{"compound": "monoclinic B₅P₂AsBi₂", "space_group": "C2, #5", "method": "DFT (r2SCAN)", "softest optical mode frequency at q = 0 (negative if unstable) [cm^-1]": 120.9, "average high-frequency dielectric constant": 11.91, "static refractive index n(0) averaged over directions": 3.451}
{"compound": "orthorhombic SrSc₂O₄", "space_group": "Cmcm, #63", "method": "DFT (PBEsol)", "volume per atom [Å^3/atom]": 12.4}
{"compound": "monoclinic CuBTeSe", "space_group": "Cc, #9", "method": "DFT (r2SCAN)", "electron effective mass [m_0]": 0.43}
{"compound": "hexagonal Zr₄Al₇B", "space_group": "P-6m2, #187", "method": "PET-OMAD-S (machine-learned potential)", "ΔEf [eV per atom]": -0.38}
{"compound": "1:2 ordered perovskite Ba₃CaTa₂O₉", "system": "+4.5% shear strain between [1-100] and [11-20]", "method": "DFT (r2SCAN)", "total energy per atom referenced to zero strain [meV/atom]": 7.766, "shear stress σs [GPa]": 3.753}
{"compound": "HfSn4S3Se7", "space_group": "P3m1", "method": "PET-OMat-S+D3(BJ) (machine-learned potential)", "ΔEf [eV per atom]": -0.61}
{"compound": "monoclinic Rb₂BaSn₂Te₄", "space_group": "C2/m, #12", "system": "on the lattice of Cs2BaSn2Te4", "method": "DFT (r2SCAN)", "softest optical mode frequency at q = 0 (negative if unstable) [cm^-1]": 31.94}
{"compound": "orthorhombic In₂Al₂GaP₄As", "space_group": "Imm2, #44", "method": "DFT (r2SCAN)", "mass density [g/cc]": 4.010, "average nearest-neighbor distance [Å]": 2.412, "unit-cell parameter a [Å]": 4.013, "lattice constant b [Å]": 20.02, "c [Å]": 5.692, "avg. distance from Al to its 4 NNs [Å]": 2.391}
{"compound": "tetragonal CdMgSn", "space_group": "P4/nmm, #129", "method": "rVV10", "ΔEf [eV per atom]": -0.06}
{"compound": "tetragonal AlN", "space_group": "P4₂/mnm, #136", "method": "DFT (r2SCAN)", "K0 [GPa]": 200, "measured": "AlN (wurtzite, P63mc): bulk modulus = 211 GPa"}
{"compound": "graphite (C)", "space_group": "P63/mmc", "system": "+2% uniaxial strain along [1-100], other dimensions held", "method": "vdW-DF3-opt1", "total energy per atom referenced to zero strain [meV/atom]": 10.66, "axial stress under uniaxial loading (tensile positive) [GPa]": 20.40}
{"compound": "hexagonal ScGa₂", "space_group": "P6/mmm, #191", "method": "PET-OMAD-S (machine-learned potential)", "softest optical mode frequency at q = 0 (negative if unstable) [cm^-1]": 58.48}